ScAgO2 [P63/mmc], +0.5% biaxial strain in the (0001) plane | vdW-DF-cx | orientationally averaged effective hole mass (harmonic average) 1.776 m₀ | strain energy 0.500 meV per atom | average in-plane stress (tensile positive) 1.151 GPa
MgCs₂C₂O₆ [No. 166] | DFT-r2SCAN (remark: doubtful: it relaxed to a cell whose proportions differ from the given one's by over 8%) | orientationally averaged effective hole mass (harmonic average) 1.974 m₀
MgLaAgP2 [P3m1] | DFT-PBEsol | orientationally averaged effective hole mass (harmonic average) 0.349 m₀ | G_H 45.85 GPa | Hill-averaged Young's modulus 115.5 GPa | C11 149.3 GPa | C12 45.74 GPa
Zn₄Sb₂IBr [No. 82] | DFT-r2SCAN | orientationally averaged effective hole mass (harmonic average) 0.630 m₀
In₂ScCu₃O₆ [No. 12] | DFT-PBEsol (remark: doubtful: it relaxed to a cell whose proportions differ from the given one's by over 8%) | orientationally averaged effective hole mass (harmonic average) 2.798 m₀ | G_H 37.11 GPa | Hill-averaged Young's modulus 102.1 GPa | highest zone-center phonon frequency of the computed cell 664.7 1/cm | E_mix (ref. CuInO₂ and CuScO₂, both R3̄m) 22.28 meV per atom | ν (Hill average) 0.376
ordered Mg₀.₇₅Hg₀.₂₅S [No. 65] | DFT-r2SCAN (remark: doubtful) | orientationally averaged effective hole mass (harmonic average) 0.487 m₀
HfMgSe₃ [No. 148] | DFT-r2SCAN | orientationally averaged effective hole mass (harmonic average) 0.421 m₀
MgGa2S3Te [P1] | rMS-RPBEl (remark: doubtful) | orientationally averaged effective hole mass (harmonic average) 0.634 m₀